Calculated properties

DFT (r2SCAN) predicts that CaLaY2C8 in Imma has an average bond length from Ca to its 10 closest atoms of 2.716 Å.
DFT (PBEsol) gives Ba₃CaW₂O₆F₈ in P1 an average bond length from Ca to its 10 closest atoms of 2.643 Å.
DFT (r2SCAN) predicts that Ba₂CaMgN₈ in C2 has an average bond length from Ca to its 10 closest atoms of 2.661 Å and an average bond length from Mg to its 10 closest atoms of 2.720 Å.